First-principles data

With HSE06, we obtain for ordered MgSiP₁.₅Sb₀.₅ [C2] a calculated E_g (direct) of 1.623 eV. Calculations on Hf2TiS3Se2Te [Cm] with HSE06+D3(BJ) yield a calculated VBM–CBM gap of 0.00 eV. Calculations on Cd₂Mg₂CsP₃ [R3̄m] with PBEsol (remark: doubtful) yield an average electronic part of the relative permittivity of 9.149 and an isotropically averaged refractive index n(λ → ∞) of 3.025. Calculations on NiRh₂V [P4/mmm] with RPA@r2SCAN yield a ΔE_f of -0.31 eV atom⁻¹. Calculations on K2MgH3F [Immm] (+2% biaxial strain in the (001) plane, other dimensions held) with r²SCAN yield a wavenumber of the lowest-lying optical phonon at the Brillouin zone centre (negative if imaginary) of 106.9 cm⁻¹, an average electronic part of the relative permittivity of 2.596 and an isotropically averaged refractive index n(λ → ∞) of 1.611. With PBEsol, we obtain for ordered In₀.₆Al₀.₄P₀.₆As₀.₄ [Imm2] (-1% (001) biaxial strain) an average volume per atom of 24.1 Å3/atom. Calculations on MnHfF6 [P-1] with HISS (remark: doubtful) yield a net spin moment of 0.00 μB per atom. With PBEsol, we obtain for Al₂PtMo [P4/mmm] ((001) biaxial strain, ε_∥ = -3%, ε_⊥ = 0) a wavenumber of the lowest-lying optical phonon at the Brillouin zone centre (negative if imaginary) of 128.3 cm⁻¹. With r²SCAN, we obtain for GaIn₂Y₂N₅ [R3̄m] (-1.5% (101̄0) biaxial strain) an average volume per atom of 12.5 Å3/atom. Calculations on CuW₂Ta₂ [I4/mmm] with r²SCAN yield a calculated density of 16.54 g/cm3, an average nearest-neighbor distance of 2.717 Å, a unit-cell edge length a of 3.205 Å, a unit-cell edge length c of 15.51 Å and a mean distance d_avg of the 8 nearest atoms from the Cu site of 2.704 Å. Calculations on In₄Cu₂Ni [R3̄m] (+1% (0001) biaxial strain) with PBEsol (remark: without LO-TO splitting) yield a highest Γ-point phonon frequency of 248 cm⁻¹. With r²SCAN, we obtain for Al₂NP [Cm] (-3% uniaxial strain parallel to [100]) an E(ε) − E(0) of 9.931 meV atom⁻¹ and a uniaxial stress (tension positive) of -7.157 GPa.